First-principles data

We ran GFN1-xTB (tight binding) on TiO2-II in Pbcn (-1% uniaxial strain along [001]) and found that its softest optical mode frequency at q = 0 (negative if unstable) is 141.5 cm-1.
We ran MEAM (force field) on hcp Y in P6₃/mmc, #194 ((0001) biaxial strain, ε = +1.2%) and found that its softest optical mode frequency at q = 0 (negative if unstable) is 99.00 cm-1.
When Mg₂O₄Si in P-3m1, #164 is calculated with PBEsol, the softest optical mode frequency at q = 0 (negative if unstable) is 145.2 cm-1.
When an isolated sheet of SSeSn (isotropic in-plane strain of +2%) is calculated with CHGNet 0.3.0 (machine-learned potential), the softest optical mode frequency at q = 0 (negative if unstable) is 103.7 cm-1.
When MoO₆W in P2₁, #4 is calculated with SevenNet-l3i5 (machine-learned potential), the softest optical mode frequency at q = 0 (negative if unstable) is 35.59 cm-1.
We ran MACE-MPA-0+D3(BJ) (machine-learned potential) on hexagonal Li₃P and found that its softest optical mode frequency at q = 0 (negative if unstable) is 132.0 cm-1.
When TiTaNbRu3 in Pmm2 is calculated with PET-OMAD-S (machine-learned potential), the softest optical mode frequency at q = 0 (negative if unstable) is 66.17 cm-1.
We ran MACE-MPA-0 (machine-learned potential) on Mg₅STe₄ in R3m, #160 and found that its softest optical mode frequency at q = 0 (negative if unstable) is 25.68 cm-1.
We ran PBEsol on cubic perovskite HfO₃Pb and found that its softest optical mode frequency at q = 0 (negative if unstable) is -111.5 cm-1.
We ran MACE-MPA-0 (machine-learned potential) on LaScTa2O8 in Cm and found that its softest optical mode frequency at q = 0 (negative if unstable) is 64.29 cm-1.
We ran GFN1-xTB (tight binding) on Mo₃S₆Se₂W in Pmm2, #25 (remark: doubtful: it relaxed to a cell whose proportions differ from the given one's by over 8%) and found that its softest optical mode frequency at q = 0 (negative if unstable) is 20.53 cm-1.
We ran PBEsol on Ag₂F₅Li₃ in Immm, #71 and found that its softest optical mode frequency at q = 0 (negative if unstable) is -96.07 cm-1.